Computed values

compound, symmetry, system, method, volume per atom [Å^3/atom]
Hf3NbO8, Pm-3m, at 4.5 GPa, CHGNet 0.3.0 (machine-learned potential), 10.7
trigonal LiAgB2Si2, #164, at p = 4.5 GPa, MACE-MPA-0 (machine-learned potential), 12.6